First-principles data

Task: estimate the r2SCAN result for MgPt<sub>6</sub>Bi in P4/mmm, no. 123.
Answer: shear modulus 59.7 GPa, Young's modulus 163 GPa, Poisson ratio 0.36, density 17.8 g/cm³, hydrostatic bulk modulus 196 GPa and universal anisotropy index 0.17

Q: What does r2SCAN give for Mn2Pd8P in Immm?
A: The resistivity times mean free path along worst axis is 32.9 ×10⁻¹⁶ Ω m².

Q: What does r2SCAN give for Ca<sub>2</sub>Ir<sub>2</sub>ZnAl in Ibam, no. 72?
A: The formation energy is -0.56 eV/atom.

Task: estimate the r2SCAN result for SrY<sub>2</sub>S<sub>3</sub> in Immm, no. 71.
Answer: colour CIELAB (L*) 73, colour CIELAB (a*) 12, colour CIELAB (b*) 74 and colour CIELAB (C*) 75